Calculations on MgCuAgZn6 (Cm) (+0.75% (010) biaxial strain) with DFT (PBEsol) yield a density of states within about 0.2 eV of the Fermi level of 0.268 states/eV per atom, an energy relative to the unstrained cell of 0.798 meV/atom and a mean in-plane stress, positive in tension of 0.976 GPa.

With SevenNet-l3i5+D3(BJ) (machine-learned potential), we obtain for ZnGa2GeO6 (P-3m1) a bulk modulus of 89 GPa.

With AM05, we obtain for Tl4WO5 (I4) a calculated band gap of 1.87 eV.

With PET-OMat-S (machine-learned potential), we obtain for PtPd3Ni4 (I4/mmm) a lowest optical phonon at the zone centre (negative if imaginary) of 94.93 cm⁻¹.

Calculations on ScPb2TaO6 (P4/mcc) with AM05 yield an electron effective mass of 0.28 m_e.

Calculations on Ca2MgPt4Ge3 (P-4m2) with PET-OMat-S (machine-learned potential) yield a lowest optical phonon at the zone centre (negative if imaginary) of 44.59 cm⁻¹.

Calculations on Ca2TaCo4Si3 (P-4m2) with SevenNet-0 (machine-learned potential) (remark: without LO-TO splitting) yield a highest zone-center phonon of 348 cm-1.

With r2SCAN meta-GGA, we obtain for Cd4Sn2S3Te3 (P3m1) a volume of 25.4 Å³/atom.

Calculations on IrSnTe4 (C2/m) (P2/m ordering, 0% unlike pairs) with HISS yield a density of states within about 0.4 eV of the Fermi level of 0.316 states/eV per atom.

With PBEsol+D3(BJ), we obtain for Cs5AgAs2 (R-3m) a formation energy of -0.40 eV/atom.

With DFT (PBEsol), we obtain for ordered SnS0.2Te0.8 (Imm2) (at 6 GPa) a longest distance from S to its first shell of neighbours of 2.893 Å and a change in volume of -10.70 %.

Calculations on In2AlAs2Sb (P-3m1) with r2SCAN meta-GGA yield a density of 6.350 g/cm³, a mean distance to the nearest neighbour of 2.791 Å, a lattice constant a of 3.944 Å, a lattice constant c of 10.25 Å and a mean distance from the As site to its 6 nearest neighbours of 2.750 Å.

With HSEsol, we obtain for Mg2Cd8S6TeSe3 (Pm) (at 2 GPa) a calculated band gap of 1.64 eV.

Calculations on calcium astatide (CaAt2) (P-3m1) (+3% (0001) biaxial strain) with DFT (PBEsol) yield an electron effective mass of 0.21 m_e.

With rMS-RPBEl, we obtain for Ba2VO3 (C2/m) (same cell size and shape as Sr2VO3) a magnetic moment of 0.00 μB/atom.

With LAK, we obtain for Mg3V2Se8 (R-3m) a calculated band gap of 0.56 eV.

With MACE-MPA-0 (machine-learned potential), we obtain for Fe5RhPt2 (I4/mmm) a formation energy of -0.11 eV/atom.

Calculations on TiZrVTe6 (Cm) (+1.6% biaxial strain in (001), no Poisson relaxation) with r2SCAN+rVV10 yield a density of states within about 0.2 eV of the Fermi level of 0.353 states/eV per atom, a spin polarisation near the Fermi level of 40.09 %, a largest spin moment on one atom of 1.899 μB, an energy relative to the unstrained cell of 3.354 meV/atom and a mean in-plane stress, positive in tension of 1.130 GPa.

With MACE-MPA-0 (machine-learned potential), we obtain for Pt4NiAl2Co3 (Amm2) a formation energy of -0.45 eV/atom.

Calculations on TlHgNO3Cl2 (P6_3/mmc) with r2SCAN meta-GGA yield a volume of 20.0 Å³/atom.

Calculations on Sc3MoN4 (P2/c) with HSE06 hybrid DFT yield a calculated band gap of 0.00 eV.

Calculations on Ti3Si (Pmmn) with r2SCAN meta-GGA yield a lattice constant a of 4.478 Å, a lattice constant b of 5.400 Å, a lattice constant c of 5.116 Å, a density of 4.609 g/cm³ and a mean distance to the nearest neighbour of 2.683 Å.

With r2SCAN meta-GGA, we obtain for Ba8LaYC10 (P4) a volume of 23.5 Å³/atom.

Calculations on FeRh4ZnCd2 (P4/mmm) with MACE-MPA-0 (machine-learned potential) (remark: not the ground state) yield a volume of 15.4 Å³/atom.

Calculations on Sc3IrRhGe (I4/mmm) with DFT (PBEsol) yield a volume of 17.0 Å³/atom.

Calculations on TiAl3-type VPt3 with optB88-vdW yield a density of states within about 0.2 eV of the Fermi level of 0.895 states/eV per atom, a mean Fermi velocity of 3.214 10⁵ m/s, a spin polarisation near the Fermi level of 31.63 % and a largest spin moment on one atom of 0.693 μB. As measured, VPt3 (phase not stated) has an ordered moment of 1 μB (for V, 1.7 K, atomically ordered).

With SevenNet-l3i5 (machine-learned potential), we obtain for NdNi4Si (Cmmm) a formation energy of -0.57 eV/atom.

Calculations on C24F16N2 (P2_1/c) with DD-r2SCANH yield a calculated smallest direct gap of 3.757 eV.

Calculations on Fe6ZnGe (P4/mmm) with HSE06 hybrid DFT (remark: doubtful: it relaxed to a cell whose proportions differ from the given one's by over 8%) yield a formation energy of -0.06 eV/atom.

Calculations on SrLaZn2Si2 (P-3m1) (+0.75% (0001) biaxial strain) with SG4 yield a density of states within about 0.2 eV of the Fermi level of 0.431 states/eV per atom, an energy relative to the unstrained cell of 1.046 meV/atom and a mean in-plane stress, positive in tension of 1.142 GPa.

Calculations on La3Mg4Tb (P4/mmm) with SevenNet-l3i5 (machine-learned potential) yield an elastic constant C44 of 20.83 GPa and a Poisson's ratio (Hill average) of 0.376.

With BEEF-vdW, we obtain for RbKSc2P2O (I4mm) a density of states within about 0.2 eV of the Fermi level of 0.159 states/eV per atom.